Simulation summary

Q: What does DFT-PBE give for cubic CaF2 (+2.4% biaxial strain in the (001) plane)?
A: The mean electronic dielectric constant ε_∞ is 2.276.
When unstrained CaF2 (Fm-3m) is measured, the electronic permittivity is 2.036 (extrapolated from visible refractive index, refractive index dispersion).

Q: What does PBE+D3 give for In2Si2O7 (space group C2/m, No. 12) (+2.4% uniaxial strain along [100], other dimensions held)?
A: The strain energy is 5.549 meV per atom and the σ (uniaxial, tension positive) is 5.765 GPa.

Task: estimate the DFT-PBEsol result for AlInGa2O6 (space group R3).
Answer: calculated energy band gap 2.67 eV

Q: What does GW (G0W0 from PBE) give for BeZnO2 (space group P3m1, No. 156) (-1% uniaxial strain along [1-100])?
A: The calculated energy band gap is 4.01 eV.

Q: What does DFT (LDA) give for zinc-blende HfC (at 12 GPa)?
A: The calculated E_g^dir is 0.273 eV.

Task: estimate the AM05 result for ordered SrI0.25Br1.75 (space group Cm, No. 8) (on the lattice of Ca4IBr7) (remark: doubtful).
Answer: m_h* (harmonic average over directions) 2.117 m0

Q: What does DFT-PBE give for TiSi (space group Cmmm, No. 65)?
A: The density of states within about 0.2 eV of the Fermi energy is 0.558 states/eV per atom.

Task: estimate the PBE+D3 result for ordered Sn0.75Ge0.25Se2 (space group P2/m, No. 10).
Answer: V/N 26.0 Å3/atom